Computed values

Formula & Case & Method & Remark & Result \\
\hline
a-InGaZnO (In:Ga:Zn = 3:1:2) & In atom (bonded to 5 O at 2.11 to 2.21 Å), pristine structure from quench run 5 & r²SCAN with semicore states & such values missed their lab check, which had only other elements; a learned potential made the glass & QCC C_Q for In-115 172 MHz \\
free-standing (011) slab of polar orthorhombic (Pca21) ZrO2 with 8 cation layers & polar axis ∥ c, H2O adsorbed on both sides (4 per side per 38 Å² cell), the positive side losing 1 H⁺ per cell to the negative side & r²SCAN+rVV10 & not checked against measurements & mean Bader charge of H2O bound to no cations (at the polarization's positive face) -0.01 e; mean bond distance to the cation for 1-coordinate H2O on the positively polarised face 2.19 Å; average net Bader charge of 1-fold cation-coordinated H2O at the positive polar surface 0.00 e \\
adsorbate-free Al(111) & O atom (bonded to 2 H, and to Al of the surface) of intact adsorbed H2O, adsorbed at an areal density of 0.91/nm² & PBEsol ΔSCF on r²SCAN+rVV10 geometries & not checked against measurements & shift in O 1s core ionisation energy (binding energy plus adsorbate-free surface work function) relative to oxygen attached to 2 H in H2O gas -1.67 eV \\
hydroxylated wurtzite ZnO(0001) (5.6 bridging OH per nm²) with adsorbed HfCl4 & associative (non-dissociative) adsorption at 0.92 nm⁻² & r²SCAN+rVV10 & not checked against measurements; the slab has an unscreened polarization field; a bond of the surface opens & ΔE_ads (negative means binding) -3.83 eV \\
a-InGaZnO (In:Ga:Zn = 2:1:2) & In atom (bonded to 5 O and 1 H; to 5 O without the defect; 1.88 Å from the defect) at interstitial H (charge -1; as H on metal; nearest metals Zn at 1.8 Å, In at 1.9 Å, Zn at 2.4 Å, In at 3.3 Å and Zn at 3.4 Å) & r²SCAN & such values missed their lab check, which had only other elements; a learned potential made the glass; usually not the lowest form at this charge & QCC C_Q for In-115 225 MHz; η_Q 0.48 \\
H adsorbed on clean Ge(100)-p(2×2) with tilted dimers, 9.4 atoms/nm² & removal of one surface atom as GeH4(g), 1.28 nm² supercell & HSE06//r²SCAN+rVV10 & not checked against measurements; a rebuilt layer, which a real surface needn't reach; an upper bound & energy required for removal at the least strongly held site found, any ligands being taken from the surface 3.32 eV \\
the gas-phase dissociative electron attachment e⁻ + BMe(NH3) → B(NH3)⁻ (as loosely held pieces) + CH3 & - & CCSD(T)//ωB97X-D3(BJ) & not checked against measurements & thermochemical onset at 0 K 0.02 eV \\
amorphous InGaZnO4 of low density (5.24 g/cm³) & O atom (bonded to 2 In and 2 Ga; to 2 In and 1 Ga without the defect; 2.75 Å from the defect) at an O vacancy holding two H (charge 0; as two H on metals; the missing O was bonded to 1 In, 1 Ga and 1 Zn; nearest metals Ga at 1.7 Å, Zn at 1.8 Å, In at 2.7 Å, Zn at 2.8 Å and In at 3.5 Å) & r²SCAN & such values missed their lab check; a learned potential made the glass & nuclear quadrupole coupling constant C_Q of ¹⁷O 2.32 MHz; η_Q 0.78 \\
B penetration into Ru(0001) & B coverage 1.7 atoms/nm², from the most stable surface site to the most stable subsurface site up to 2.15 Å deep & RPBE + harmonic transition-state theory on rescaled rev-vdW-DF2 geometries and vibrations & not checked against measurements & lg(k/s⁻¹) at 200 °C -5.1; lg(k/s⁻¹) at 300 °C -2.0; lg(k/s⁻¹) at 400 °C 0.2 \\
gas-phase silyl group transfer between B(CH3)3 and SiH4 producing CH3B(CH3)SiH3 and CH4 & - & transition-state theory with Eckart tunneling on PW6B95-D3(BJ)//ωB97X-D3(BJ) & not checked against measurements & log10(k_∞/cm³ molecule⁻¹ s⁻¹) at 100 °C -30.8; log10(k_∞/cm³ molecule⁻¹ s⁻¹) at 200 °C -27.1; log10(k_∞/cm³ molecule⁻¹ s⁻¹) at 300 °C -24.6; log10(k_∞/cm³ molecule⁻¹ s⁻¹) at 400 °C -22.8 \\
electron-impact ion-pair formation from gas-phase Cu(C2H4) giving C2H4⁺ + Cu⁻ & - & ωB97M-V//ωB97X-D3(BJ) & not checked against measurements & thermochemical onset at 0 K 9.36 eV \\
[Sc(H2O)7]^3+ + NH2OH <=> [Sc(NH2OH)(H2O)6]^3+ + H2O (aqueous) & ligand, in any protonation state: hydroxylamine & ωB97M-V/SMD//B3LYP-D4 with 12 explicit outer waters & this method missed its lab check; the method's mean absolute error on like measurements is 1.8 log units; a structure keeps a stray imaginary mode & log10 of the stability constant at 25 °C 5.6; standard free energy of reaction (ΔG°_r, 25 °C) -32.0 kJ/mol \\